HSE06 run on FLiSrTe (#129) (remark: doubtful) finished: m_e* = 0.37 m0
rVV10 run on C8H8I4 (#14), +3% uniaxial strain along [010] finished: m_e* = 1.91 m0
rev-vdW-DF2 run on S3SeSn2 (#2), -2.4% biaxial strain in the (001) plane (remark: doubtful) finished: m_e* = 0.34 m0
PBEsol run on Li3SO4F (P-43m) finished: m_e* = 0.69 m0
N12 run on AlCaIrTi (#216) (remark: doubtful) finished: m_e* = 1.17 m0
rev-vdW-DF2 run on C10H8I2N2Pt (C2/c), at 2 GPa (remark: doubtful) finished: m_e* = 2.44 m0
HSE06 run on NO2PbTa (#99) (remark: doubtful) finished: m_e* = 0.54 m0
HISS run on CrPtF6 (P-1), on the lattice of CuPtF6 (remark: doubtful) finished: m_e* = 1.61 m0
r²SCAN+D3(BJ) run on C7H8S (#4) finished: m_e* = 1.37 m0
PBEsol run on AsF4Na (#31) finished: m_e* = 1.12 m0
HSE06 run on AlMg2NaTe4 (#121) finished: m_e* = 0.19 m0
LDA run on strontium hexafluorozirconate (SrZrF6) (#225), on the lattice of SrTiF6 (remark: doubtful) finished: m_e* = 2.51 m0
PBEsol+D3 run on RbCuC2 (P42/mmc) finished: m_e* = 0.40 m0
MS1 run on BrClH2O2PbSr (#156), +0.8% uniaxial strain along [11-20] finished: m_e* = 0.57 m0
HLE17 run on C5N4 (#161), at 1 GPa (remark: doubtful) finished: m_e* = 5.43 m0
TASK run on B2CaS4 (#87) finished: m_e* = 1.30 m0
optB88-vdW run on Hf3S8Zr (#166), +3.6% uniaxial strain along [1-100], other dimensions held finished: m_e* = 0.54 m0
optB88-vdW run on BrCa2I3 (#164) finished: m_e* = 0.37 m0
r2SCAN run on Ag3H7Hf (#42) finished: m_e* = 0.43 m0
GLLB-SC run on BeCd3Mg2Te6 (#156) finished: m_e* = 0.15 m0
r²SCAN+D3(BJ) run on Ga2SeTe (#164) (remark: doubtful) finished: m_e* = 0.14 m0
rSCAN run on As3Ga4P (#38) finished: m_e* = 0.07 m0; vs measured: GaP0.25As0.75 (alloy, F-43m): electron mass = 0.15 m_e (5.7e+18 carriers per cm³, 300 K, n-type, reflectivity and Faraday rotation)
r2SCAN run on NaLa2TaO6 (P21/c), +1.6% biaxial strain in the (100) plane (remark: doubtful) finished: m_e* = 1.51 m0
mBJ run on trigonal Se (P3121), +4.5% shear strain between [11-20] and [0001] finished: m_e* = 0.42 m0